Simulation summary

AuBaZn2 (R3m) by PBEsol => orientation-averaged ρλ product 14.59 10⁻¹⁶ Ω m², in-plane ρ0 × λ (⊥ c) 12.40 10⁻¹⁶ Ω m², ρ0 × λ (∥ c) 22.57 10⁻¹⁶ Ω m², ν_VRH 0.345, longitudinal acoustic velocity (polycrystalline average) 3.013 km/s, transverse elastic wave velocity in the polycrystal 1.466 km/s
Ru2SbTa (P4/mmm) by PBEsol => orientation-averaged ρλ product 8.605 10⁻¹⁶ Ω m², in-plane ρ0 × λ (⊥ c) 13.88 10⁻¹⁶ Ω m², ρ0 × λ (∥ c) 4.889 10⁻¹⁶ Ω m², ν_VRH 0.382, longitudinal acoustic velocity (polycrystalline average) 4.936 km/s, transverse elastic wave velocity in the polycrystal 2.156 km/s